DFT results

| compound | space group | case | functional | result |
|---|---|---|---|---|
| ordered ZnSe0.25S0.75 | P-43m | Ti at the Zn position, ordered alloy | r2SCAN | Bader charge of the Ti atom (defect charge +2) 1.83 e; Bader charge of the Ti atom (defect charge +1) 1.68 e; Bader charge of the Ti atom (defect charge 0) 1.40 e |
| ordered In0.25Al0.75P | P-43m | Ti at the In position, ordered alloy | r2SCAN | Bader charge of the Ti atom (defect charge +1) 1.66 e; Bader charge of the Ti atom (defect charge 0) 1.54 e; Bader charge of the Ti atom (defect charge -1) 1.33 e |